Simulation summary

## Cu2InScO4 [P-3m1], (11-20) face, film 4.9 angstroms in thickness
DFT-LDA results
valence band maximum below the vacuum level: 4.70 eV

## B1 MgO, (001) face, film 17.0 angstroms in thickness
DFT-LDA results
valence band maximum below the vacuum level: 5.50 eV
expt.: MgO (Fm-3m): ionisation energy 6.7 eV (MIES)

## Pb3HgSeTe3 [Amm2], (010) face, film 12.1 angstroms in thickness
GGA-PBEsol results
valence band maximum below the vacuum level: 4.77 eV

## NaNO2 [Imm2], (010) surface, 5.4 Å film
GGA-PBEsol results
valence band maximum below the vacuum level: 6.29 eV

## Hf3S5Te, free-standing 2D crystal
DFT-LDA results
remark: doubtful
valence band maximum below the vacuum level: 6.07 eV

## ordered Hf0.25Zr0.75Se2 [P-3m1], free-standing 2D crystal, 3 monolayers
PBE0@PBE results
valence band maximum below the vacuum level: 6.29 eV

## TiSiN2O [Cc], (010) face, film 5.8 angstroms in thickness
r2SCAN meta-GGA results
valence band maximum below the vacuum level: 5.40 eV

## BiSbSe2I2 [Pmc21], free-standing 2D crystal, 2 monolayers
PBE+D3(BJ) results
valence band maximum below the vacuum level: 6.03 eV

## Hf3TiS8 [P2/m], sheet, 2 layers
rev-vdW-DF2 results
valence band maximum below the vacuum level: 6.41 eV

## GaAlS3 [C2/m], (010) face, film 5.4 angstroms in thickness
HSE06@PBE results
remark: doubtful: the cells may differ in a second way, such as a distortion that only some of them made, so their differences needn't come from the stated change
valence band maximum below the vacuum level: 6.75 eV

## 4H-SiC, (10-10) face, H-terminated 10.7 Å slab
AM05 results
valence band maximum below the vacuum level: 4.90 eV

## chalcopyrite AgAlS2, (110) face, film 4.0 angstroms in thickness
GGA-PBEsol results
valence band maximum below the vacuum level: 6.33 eV

## ScSbSeTe2, Te_Sb^{×} in a sheet, 35-atom host supercell
GGA-PBEsol results
remark: doubtful
valence band maximum below the vacuum level: 4.74 eV

## ordered Sc0.25Al0.75N [Cm], (010) face, film 4.8 angstroms in thickness
optB88-vdW results
valence band maximum below the vacuum level: 4.88 eV

## Sb2S2BrI [Pmn21], sheet, 1 layer
PBE+D3(BJ) results
valence band maximum below the vacuum level: 5.64 eV

## HfO2, (101) film, about 9 Å thick, with Se for the outermost O
PW91 results
valence band maximum below the vacuum level: 5.86 eV